With r2SCAN+rVV10, we obtain for the reaction Si-H* + BuSH → Si-SBu* + H2 (BuSH = butanethiol) on H/4H-SiC(0001) (one H on every first-layer Si) (surface cell area 0.98 nm²) (remark: on the hexagonally stacked one of this polytype's two terraces) a H-H separation at the saddle point (bond formed in the reaction) of 1.11 Å, a dTS(S–Si) of the bond formed in the reaction of 2.54 Å, a Si–H separation at the saddle point for the bond that breaks of 1.77 Å, a S–H separation at the saddle point for the bond that breaks of 1.51 Å, a lower bound on the imaginary frequency of the transition state of 974 cm^-1 and a ZPE contribution to the energy of the transition state measured from the separated reactants of -0.05 eV.
Calculations on the N dopant at the O site of amorphous In-Zn-O with cation ratio In:Zn = 1:3 (O site whose first shell was Zn at 1.92, 1.96, 1.99 and 2.02 Å, electron chemical potential at the CBM, atomic chemical potentials set by ½N₂ and ½O₂) with HISS (remark: a learned potential made the glass; not checked against measurements, and a related check on crystals missed; one site in one model) yield a defect formation energy, q = +1 of 5.45 eV and a defect formation energy, q = -1 of 4.31 eV.
Calculations on interstitial Fe in monoclinic ZrO2 (P21/c) with DD-RSH-CAM (remark: a lower state may be missing; less sure for a partly filled d or f shell; this method missed its lab check) yield a (0/+) donor level above the valence band of 5.43 eV, a donor ionization energy (0/+) of 0.86 eV, a (2-/0) transition level above the valence band of 5.91 eV and a (2-/0) transition level below the conduction band of 0.37 eV.
With PBE0-D3(BJ)//ωB97X-D3(BJ), we obtain for OsO₃F⁻ formation by electron attachment to gas-phase OsO₃F₂ with loss of a neutral fluorine atom (remark: not checked against measurements) a minimum energy thermochemically required for the reaction at 0 K of -0.12 eV.